{"formula": "Cs2PuCl4", "sg": "I4/mmm, tetragonal", "xc": "r2SCAN+U", "nearest-neighbour Pu–Cl distance [Å]": 2.81, "nearest-neighbour Cs–Cl distance [Å]": 3.41}
{"formula": "Bi3SbO7", "sg": "P-1, triclinic", "xc": "r2SCAN meta-GGA", "electron m* at 10° relative to the c axis [m0]": 0.56, "m_e* at 17° from b [m0]": 0.93, "electron mass in a direction 11° away from the perpendicular to the b–c plane [m0]": 1.6}